Computed values

crystal; symmetry; case; theory; remark; result
Ce3Rh2; R-3; -; SOGGA; doubtful: it includes the strain energy of another functional's geometry; ΔE_f -0.42 eV/atom
Pt3AuZn2; P4/mmm; neutral Pt vacancy (next to 4 Au, 4 Pt and 4 Zn), 24-atom cell, from the pure elements; PBEsol; -; ΔE_f 0.92 eV